{"compound": "Fm-3m CrN(100) on Pca21 PtGeSe(010)", "method": "r2SCAN+rVV10 with HSE06 band edges", "VBM of CrN relative to PtGeSe [eV]": -0.235, "CBM of CrN relative to PtGeSe [eV]": 0.486}
{"compound": "Amm2 BaTiO3(010) with a P4_2/nmc Zn3P2(100) overlayer, coincidence cell 2", "method": "r2SCAN+rVV10 with HSE06 band edges", "VBM of Zn3P2 relative to BaTiO3 [eV]": 3.18, "CBM of Zn3P2 relative to BaTiO3 [eV]": 0.835}
{"compound": "P4/mmm TiAl(110) on top of Fm-3m ScS(100)", "method": "r2SCAN+rVV10", "work of interfacial separation [J/m^2]": 1.46, "shortest nearest-neighbor distance across the interface [Å]": 2.54, "work function difference (TiAl minus ScS) [eV]": 1.36}
{"compound": "Fm-3m Ag(100) on top of P6_3mc AlN(10-10)", "method": "r2SCAN+rVV10", "remark": "this method failed a lab check: work of separation", "work of interfacial separation [J/m^2]": 1.47}
{"compound": "I-42d AgInSe2(110) with an Aea2 Si2CN4(100) overlayer", "method": "r2SCAN+rVV10 with HSE06 band edges", "VBM of Si2CN4 relative to AgInSe2 [eV]": -1.11, "CBM of Si2CN4 relative to AgInSe2 [eV]": 3.77}
{"compound": "CaI2 bilayer", "method": "r2SCAN+rVV10", "remark": "this method failed a lab check: normal stiffness", "interlayer normal stiffness [GPa/nm]": 27.9}
{"compound": "P6_3/mmc WSe2(0001) with a P6_3/mmc BN(0001) overlayer", "method": "r2SCAN+rVV10 with HSE06 band edges", "VBM of BN relative to WSe2 [eV]": -1.66, "CBM of BN relative to WSe2 [eV]": 2.44}
{"compound": "Fm-3m CrN(100) on P42/mnm TiO2(100)", "method": "r2SCAN+rVV10 with HSE06 band edges", "VBM of CrN relative to TiO2 [eV]": 2.00, "CBM of CrN relative to TiO2 [eV]": 0.246}
{"compound": "C2/m CuAl(11-2) on top of F-43m HoNiSb(110)", "method": "r2SCAN+rVV10", "remark": "this method failed a lab check: work of separation", "work of interfacial separation [J/m^2]": 2.32}
{"compound": "V/CdZnTe2(001) contact", "method": "r2SCAN with HSE06 band edges", "remark": "this method failed a lab check: a barrier's change between two contacts on one III–V crystal; this method failed a lab check: a barrier's change between two nitrides or other such compounds on Si or Ge", "barrier height ΦBn [eV]": 0.880, "barrier height ΦBp [eV]": 0.597}
{"compound": "Im-3m Nb(110) on R-3c GaF3(10-14)", "method": "r2SCAN+rVV10", "remark": "this method failed a lab check: work of separation", "work of interfacial separation [J/m^2]": 2.47}
{"compound": "Fm-3m Ag(111) on top of R-3m Ba3Nb2O8(0001)", "method": "r2SCAN+rVV10", "remark": "this method failed a lab check: work of separation", "work of interfacial separation [J/m^2]": 0.379}
{"compound": "Zr5Ge3 on Ge(111)", "method": "r2SCAN with HSE06 band edges", "barrier height ΦBn [eV]": 0.455, "barrier height ΦBp [eV]": 0.198}
{"compound": "Fm-3m LaS(100) on top of Fm-3m Cu(110), coincidence cell 4", "method": "r2SCAN+rVV10", "work of interfacial separation [J/m^2]": 1.66, "shortest nearest-neighbor distance across the interface [Å]": 2.42, "work function difference (LaS minus Cu) [eV]": -2.46}
{"compound": "Fm-3m Pt(100) on Fm-3m NbC(100)", "method": "r2SCAN+rVV10", "work of interfacial separation [J/m^2]": 3.60, "shortest nearest-neighbor distance across the interface [Å]": 2.08, "work function difference (Pt minus NbC) [eV]": 2.08}
{"compound": "Im-3m Li(100) on Fd-3m YIr2(100), fit 3", "method": "r2SCAN+rVV10", "work of interfacial separation [J/m^2]": 2.60, "shortest nearest-neighbor distance across the interface [Å]": 2.43, "work function difference (Li minus YIr2) [eV]": -1.71}
{"compound": "In0.5Al0.1875Ga0.3125P/GaAs, pseudomorphic on GaAs(110)", "method": "HSE06+SOC", "CBM of GaAs relative to In0.5Al0.1875Ga0.3125P [eV]": -0.273, "VBM of In0.5Al0.1875Ga0.3125P relative to GaAs [eV]": -0.575, "calculated Eg(In0.5Al0.1875Ga0.3125P) [eV]": 2.15, "calculated Eg(GaAs) [eV]": 1.30}
{"compound": "Fm-3m NdN(100) on top of I-4 Cu2ZnSnS4(001), coincidence cell 2", "method": "r2SCAN+rVV10", "work of interfacial separation [J/m^2]": 1.63, "shortest nearest-neighbor distance across the interface [Å]": 1.93}
{"compound": "Fm-3m DyH2(111) on top of Fm-3m TaN(100)", "method": "r2SCAN+rVV10", "work of interfacial separation [J/m^2]": 2.27, "shortest nearest-neighbor distance across the interface [Å]": 1.90, "work function difference (DyH2 minus TaN) [eV]": -0.101}
{"compound": "ZnSe", "method": "r2SCAN+rVV10", "−ΔE for reaction with Mg(s) [eV per Mg atom]": 1.29, "first-step mass gain due to Mg uptake [%]": 16.8}
{"compound": "RuAl(110) bonded to Y2O3(110) (bixbyite type)", "method": "r2SCAN+rVV10", "remark": "this method failed a lab check: a work of adhesion's change between two substrates", "work of separation (WoS) [J/m^2]": 1.36, "interfacial work of adhesion (bounded above by 2γ of the metal) [J/m^2]": 1.36, "contact angle [degrees]": 120}
{"compound": "Ag(111) bonded to LaAlO3(10−10) (rhombohedral perovskite type)", "method": "r2SCAN+rVV10", "remark": "this method failed a lab check: a work of adhesion's change between two substrates", "work of separation (WoS) [J/m^2]": 0.720, "interfacial work of adhesion (bounded above by 2γ of the metal) [J/m^2]": 0.721, "contact angle [degrees]": 115}
{"compound": "P4/nmm LaOBr(001) with a F-43m CdTe(100) overlayer", "method": "r2SCAN+rVV10 with HSE06 band edges", "VBM of CdTe relative to LaOBr [eV]": 2.78, "CBM of CdTe relative to LaOBr [eV]": -0.951}
{"compound": "Fm-3m Co2MnSi(110) on top of P2_1/m PbTi3O7(100), coincidence cell 2", "method": "r2SCAN+rVV10", "shortest nearest-neighbor distance across the interface [Å]": 1.89, "interfacial dipole shift [eV]": 1.14}